| Crystal | Symmetry | System | Method | Remark | Result |
|---|---|---|---|---|---|
| Si | Fd-3m | Fe interstitial at the 90° Shockley partial dislocation, Burgers vector 1/6⟨112⟩, line along ⟨110⟩, glide plane (111), core structure: glide set, with the double-period reconstruction, one defect per 15.4 Å of line | r2SCAN meta-GGA | this method missed its lab check | dislocation binding energy of the defect with charge +1, positive if attractive 0.20 eV; dislocation binding energy of the defect with charge 0, positive if attractive 0.22 eV |
| SiC | P63mc | Sn_Si at the C-core 90° Shockley partial in the basal plane, 4H polytype, Burgers vector 1/3⟨1-100⟩, line along ⟨11-20⟩, glide plane (0001), core structure: glide set, with the double-period reconstruction, one defect per 12.3 Å of line | dielectric-dependent r2SCAN hybrid on r2SCAN geometries | the same calculation in r2SCAN missed its lab check in Si | dislocation binding energy of the defect with charge 0, positive if attractive 1.00 eV |
| GaAs | F-43m | substitutional Mn on the Ga site at the Ga-core 30° Shockley partial, Burgers vector 1/6⟨112⟩, line along ⟨110⟩, glide plane (111), core structure: glide set, with its core atoms paired along the line, one defect per 16.0 Å of line | HSE06 on r2SCAN geometries | the same calculation in r2SCAN missed its lab check in Si; includes the potential of a charged line, which depends on the cell | dislocation binding energy of the defect with charge -1, positive if attractive 0.19 eV; dislocation binding energy of the defect with charge +1, positive if attractive 1.43 eV |
| Mo | Im-3m | gold replacing molybdenum at the pure screw (1/2)⟨111⟩ dislocation, Burgers vector 1/2⟨111⟩, line along ⟨111⟩, one defect per 8.1 Å of line | RPBE on PBEsol geometries | the same calculation in r2SCAN missed its lab check in other metals | dislocation binding energy E_b (E_b > 0 means attraction) 1.02 eV |